Computed values

| Compound | Case | Method | Remark | Result |
|---|---|---|---|---|
| RuH(PF3)3 on Ru(0001) | - | r2SCAN+rVV10//rev-vdW-DF2 | the same calculation in rev-vdW-DF2 missed its lab check; some starts fell apart, so it may be short-lived | formation energy relative to Ru(s), HF(g), PH3(g) and H2(g) -9.20 eV |
| CHCHCHCHCCHC on Rh(111) | - | rev-vdW-DF2 | this method missed its lab check | ΔE_form (ref. CH4(g) and H2(g)) 6.32 eV |
| atomic P adsorbed on Mo(110) | - | optB88-vdW//rev-vdW-DF2 | the same calculation in rev-vdW-DF2 missed its lab check | ΔE_form (ref. PH3(g) and H2(g)) -2.38 eV |
| O at an interstitial site in amorphous InGaZnO4 formed by cooling at 270 K/ps | at a site where it rests at charge 0 as a peroxide ion, with O bonded to Zn at 2.00 Å, In at 2.07 Å, Ga at 2.30 Å, and O bonded to Ga at 1.95 Å, In at 2.31 Å, In at 2.56 Å, Fermi level at the conduction band minimum, against ½O2 | HSE06 (relaxed in HSE06) | a learned potential made the glass; not checked against measurements, and a related check on crystals missed; one site in one model | energy of formation for charge state 0 1.13 eV; energy of formation for charge state -1 0.36 eV |